At the r²SCAN level, Zn3CoEu (space group Pm-3m) (at 15 GPa) shows a density of states within about 0.2 eV of the Fermi level of 0.578 states/eV per atom, a spin polarisation near the Fermi level of 50.89 % and a largest spin moment on one atom of 6.488 μB.
According to GFN1-xTB (tight binding), Ge3Si4C3 (space group R3m) has a density of states within about 0.2 eV of the Fermi level of 0.110 states/eV per atom.
According to r²SCAN, CuAu2Y3Mg3 (space group P-62m) (+2.4% biaxial strain in the (11-20) plane) has a density of states within about 0.2 eV of the Fermi level of 0.730 states/eV per atom, an energy relative to the unstrained cell of 7.555 meV/atom and a mean in-plane stress, positive in tension of 2.239 GPa.
At the LDA level, ZnY2Si (space group P4/mmm) (on the lattice of La2ZnSi) (remark: doubtful) shows a density of states within about 0.2 eV of the Fermi level of 0.582 states/eV per atom.
According to LDA, Ga2Mn2Si (space group P-3m1) (-3% biaxial strain in the (0001) plane, other dimensions held) has a density of states within about 0.2 eV of the Fermi level of 0.835 states/eV per atom, a spin polarisation near the Fermi level of -23.71 %, a largest spin moment on one atom of 1.173 μB, a magnetocrystalline anisotropy (positive for an easy axis) of 0.069 meV/atom, a magnetocrystalline anisotropy per volume (positive for an easy axis) of 0.883 MJ/m³ and an orbital moment of the most magnetic element of 0.028 μB.
According to PBEsol, Ni2NbSi (space group Fm-3m) has a density of states within about 0.2 eV of the Fermi level of 0.514 states/eV per atom, a mean Fermi velocity of 4.606 10⁵ m/s, an elastic constant C11 of 223.3 GPa, an elastic constant C12 of 224.5 GPa and an elastic constant C44 of 27.98 GPa.
According to PBEsol+SOC, InCo2Mn (space group Fm-3m) has a density of states within about 0.2 eV of the Fermi level of 1.068 states/eV per atom, a largest spin moment on one atom of 3.020 μB and a largest orbital moment on one atom, in size of 0.024 μB.
At the BEEF-vdW level, Ru2BaGe2 (space group Fddd) shows a density of states within about 0.2 eV of the Fermi level of 0.306 states/eV per atom.